Calculated properties

[r2SCAN] LiMgSc5V2N8 [R3m], (0001) face: surface energy σ = 0.8 J/m2